r2SCAN run on Al4N2PAs (P3m1, trigonal) finished: density of states within about 0.4 eV of the Fermi level = 0.033 states/eV per atom
r2SCAN run on In3Al5P8 (R3m, rhombohedral), titanium on the aluminum site (Ti_{Al}) (site 4 of 5), 1 in every 20 substituted finished: lattice constant a = 3.990 Å, lattice constant c = 78.26 Å, mean distance from the doped site to its 4 nearest neighbours = 2.452 Å, change in volume per atom = 0.350 %
PBEsol run on K2AuBr4 (P4/mmm, tetragonal), neutral vacancy on the bromine sublattice (V_{Br}), supercell size: 28 atoms finished: density of states within about 0.4 eV of the Fermi level = 0.257 states/eV per atom
mBEEF run on La2AuCu, thin (110)-oriented layer, ≈8-Å-thick layer with the outermost Au substituted by Pt, indices in the ordered crystal's lattice basis finished: work function = 2.97 eV
HSE06 run on Cs2VCl4Br2 (I4/mmm, tetragonal), (100) face, 11.0 Å thick finished: largest spin moment on one atom = 1.010 μB
r2SCAN run on ZrTi2WC4 (C2/m) finished: mean distance from Ti to its 6 nearest neighbours = 2.194 Å
BEEF-vdW run on CaH2PbO2Br2 (Cm, monoclinic), tellurium on the bromine site (Te_{Br}) (site 2 of 2), 1 in every 8 substituted finished: net spin moment of the cell = 0.999 μB, largest spin moment on one atom = 0.400 μB
r2SCAN run on BaLaZrTiN5 (I4/mmm, tetragonal) finished: density = 5.863 g/cm³, mean distance to the nearest neighbour = 2.168 Å, lattice constant a = 5.758 Å, lattice constant c = 16.58 Å, mean distance from Ti to its 5 nearest neighbours = 2.011 Å, mean distance from Zr to its 5 nearest neighbours = 2.141 Å